Computed values

Calculations on Sc3Au2Sn3 (P-62m) with GAM yield a density of states within about 0.2 eV of the Fermi level of 0.576 states/eV per atom.
Calculations on Ag2GeTeO6 (R3) (in the unit cell of Ag2SiTeO6) with DFT-PBEsol yield a lowest optical phonon at the zone centre (negative if imaginary) of 79.75 cm⁻¹.